Computed values

Compound & Case & Theory & Remark & Core-level In 3d binding-energy shift (relative to its element's mean in the defect-free film) [eV] \\
\hline
amorphous InGaZnO$_{4}$ with a low mass density of 5.53 g cm⁻³ & In atom (neighbours O at 2.07, 2.07, 2.11, 2.28, 2.39 and 2.48 Å; nearest metal Zn at 3.10 Å), defect-free quenched configuration #8 & HSE06 ΔSCF on r2SCAN geometries & not checked against measurements; a learned potential made the glass & -0.19 \\
amorphous oxide with a metal composition of In:Ga:Zn = 4:2:3 & In atom (neighbours O at 2.06, 2.09, 2.09 and 2.13 Å; nearest metal Zn at 3.20 Å; 2.48 Å from the defect) at an O vacancy (charge +2; the missing O was bonded to 1 In, 1 Ga and 1 Zn; nearest metals Zn at 2.1 Å, Ga at 2.4 Å, In at 2.5 Å, In at 3.0 Å and Zn at 3.0 Å) & HSE06 ΔSCF on r2SCAN geometries & not checked against measurements; a learned potential made the glass; without the cell's charged background, about 0.2 eV higher per unit of positive charge & 0.64 \\